Simulation summary

Q: What does r²SCAN+SOC give for tetragonal NbW7 (P4/mmm, #123) (at 12 GPa)?
A: The DOS near EF (about ±0.2 eV) is 0.336 states/eV per atom.

Q: What does BEEF-vdW give for orthorhombic Co3MnNi3Pt (Amm2, #38) (ε_biax = +1.5% in the (010) plane)?
A: The DOS near EF (about ±0.2 eV) is 1.021 states/eV per atom, the spin polarization near the Fermi level is -42.94 % and the maximum atom-resolved spin moment is 3.218 μ_B.

Task: estimate the r2SCAN result for HfTiMoPd (P4mm) (+3.6% biaxial strain in the (001) plane, other dimensions held).
Answer: DOS near EF (about ±0.2 eV) 0.707 states/eV per atom, Fermi-surface average of vF 3.825 10⁵ m/s, strain energy per atom 49.57 meV atom⁻¹ and mean biaxial stress (tension positive) 12.27 GPa

Q: What does BEEF-vdW give for Zr3Fe2Cu (Cmmm) (+1% biaxial strain in the (001) plane)?
A: The DOS near EF (about ±0.2 eV) is 0.684 states/eV per atom.

Q: What does PBEsol give for Ca5Ag4Al (P4/mmm) (remark: doubtful)?
A: The DOS near EF (about ±0.2 eV) is 0.694 states/eV per atom.

Q: What does rMS-RPBEl give for cubic GeSn2 (Fm-3m, #225)?
A: The DOS near EF (about ±0.2 eV) is 0.404 states/eV per atom and the Fermi-surface average of vF is 9.627 10⁵ m/s.

Q: What does r2SCAN give for Pt5Pd3 (R-3m)?
A: The DOS near EF (about ±0.2 eV) is 1.889 states/eV per atom.

Task: estimate the r2SCAN result for tetragonal Co4GePt4 (I4/mmm, #139).
Answer: DOS near EF (about ±0.2 eV) 0.764 states/eV per atom, spin polarization near the Fermi level -58.55 %, polycrystalline shear modulus in the Voigt-Reuss-Hill approximation 79.44 GPa, Hill Young's modulus EH 211.0 GPa, C11 276.2 GPa and C12 135.3 GPa

Task: estimate the PBEsol result for orthorhombic Bi3Sc4Se (Cmmm, #65) (at 1.5 GPa).
Answer: DOS near EF (about ±0.2 eV) 0.390 states/eV per atom

Q: What does SCAN give for tetragonal Ba2N5Zr2 (P4/mmm, #123)?
A: The DOS near EF (about ±0.2 eV) is 0.621 states/eV per atom.

Q: What does rev-vdW-DF2 give for monoclinic CoNi2PdSi4 (Pm, #6) (ε_biax = +3% in the (001) plane)?
A: The DOS near EF (about ±0.2 eV) is 0.287 states/eV per atom.

Task: estimate the WC result for orthorhombic MgRh3Y3Zn2 (Amm2, #38).
Answer: DOS near EF (about ±0.2 eV) 0.531 states/eV per atom

Q: What does r2SCAN give for tetragonal Rh6SbTa (P4/mmm, #123) (-3.6% strain along [110], no Poisson relaxation)?
A: The DOS near EF (about ±0.2 eV) is 0.553 states/eV per atom and the σ_uniaxial (tensile > 0) is -19.73 GPa.

Q: What does TM give for cubic BPt6Ti2 (Fm-3m, #225) (at the lattice parameters of Ti2Co6B)?
A: The DOS near EF (about ±0.2 eV) is 0.980 states/eV per atom.

Task: estimate the PBEsol result for a nanosheet of ReS3SeW (uniaxial strain of -2% parallel to the shortest primitive vector).
Answer: DOS near EF (about ±0.2 eV) 0.392 states/eV per atom, strain energy per atom 4.460 meV atom⁻¹ and uniaxial stress as force per unit width (positive for tension) -2.482 N/m

Q: What does HSE06 give for BaPbAu2As2 (P-3m1) (-0.8% biaxial strain in the (11-20) plane)?
A: The DOS near EF (about ±0.2 eV) is 0.093 states/eV per atom.

Task: estimate the r2SCAN result for orthorhombic LaNiSiSn (Cmcm, #63) (+5.4% shear, axes [100] and [010]).
Answer: DOS near EF (about ±0.2 eV) 0.397 states/eV per atom, strain energy per atom 7.649 meV atom⁻¹ and σ_shear 2.272 GPa

Q: What does r2SCAN give for TaAu5 (P4/mmm) (-1.5% uniaxial strain along [100])?
A: The DOS near EF (about ±0.2 eV) is 0.436 states/eV per atom, the strain energy per atom is 1.385 meV atom⁻¹ and the σ_uniaxial (tensile > 0) is -1.416 GPa.

Q: What does PBEsol give for Au2PbSb (P4/mmm)?
A: The DOS near EF (about ±0.2 eV) is 0.441 states/eV per atom and the Fermi-surface average of vF is 11.17 10⁵ m/s.

Task: estimate the r²SCAN+SOC result for rhombohedral ordered NbGa0.5Al1.5 (R-3m, #166) (remark: doubtful).
Answer: DOS near EF (about ±0.2 eV) 0.567 states/eV per atom

Task: estimate the HSE12+SOC result for tetragonal ordered Sn0.75Ge0.25 (I-42d, #122) (at the lattice parameters of Sn3Pb).
Answer: DOS near EF (about ±0.2 eV) 0.462 states/eV per atom

Task: estimate the PBEsol result for hexagonal AuCdP (P6_3/mmc, #194).
Answer: DOS near EF (about ±0.2 eV) 0.321 states/eV per atom

Task: estimate the SOGGA11 result for tetragonal Nb7Si (I4/mmm, #139).
Answer: DOS near EF (about ±0.2 eV) 1.088 states/eV per atom

Q: What does PBEsol give for orthorhombic CoFeIr2 (Pmmn, #59)?
A: The DOS near EF (about ±0.2 eV) is 1.259 states/eV per atom, the spin polarization near the Fermi level is 25.94 % and the maximum atom-resolved spin moment is 1.899 μ_B.

Q: What does PBEsol give for tetragonal Fe2In5Zr (I4/mmm, #139)?
A: The DOS near EF (about ±0.2 eV) is 0.937 states/eV per atom, the spin polarization near the Fermi level is -71.74 % and the maximum atom-resolved spin moment is 2.232 μ_B.

Q: What does TM give for tetragonal HfSiZr (I4/mmm, #139) (at the lattice parameters of ZrTiSi)?
A: The DOS near EF (about ±0.2 eV) is 0.514 states/eV per atom.

Q: What does HSE06 give for Ti2NbAl5 (I4/mmm)?
A: The DOS near EF (about ±0.2 eV) is 0.391 states/eV per atom.

Q: What does MS0 give for hexagonal MgPdZr (P-62m, #189)?
A: The DOS near EF (about ±0.2 eV) is 0.832 states/eV per atom.

Task: estimate the HSE06+D3(BJ) result for 2H-NbSe2 (uniaxial strain ε = -1% along [11-20]).
Answer: DOS near EF (about ±0.2 eV) 0.720 states/eV per atom, strain energy per atom 0.801 meV atom⁻¹ and σ_uniaxial (tensile > 0) -1.414 GPa

Q: What does HSE06 give for tetragonal Al2CoFeIr2Zr2 (P-4m2, #115)?
A: The DOS near EF (about ±0.2 eV) is 0.113 states/eV per atom, the spin polarization near the Fermi level is 100 % and the maximum atom-resolved spin moment is 1.633 μ_B.

Q: What does LDA give for orthorhombic AgNb6Pd3 (Amm2, #38)?
A: The DOS near EF (about ±0.2 eV) is 0.792 states/eV per atom.

Task: estimate the mBEEF result for orthorhombic C2PtTb (Amm2, #38) (uniaxial strain ε = +2% along [100]).
Answer: DOS near EF (about ±0.2 eV) 0.830 states/eV per atom, Fermi-surface average of vF 1.319 10⁵ m/s, spin polarization near the Fermi level -77.48 % and maximum atom-resolved spin moment 5.610 μ_B